crystal; method; remark; energy change on segregation from the lowest-energy site in bulk Cu (negative if energetically favourable) [eV]
Al diffusion along the Σ13 (431)[-111] symmetric tilt grain boundary in fcc Cu; RPBE; the same calculation in r2SCAN missed its lab check; -0.11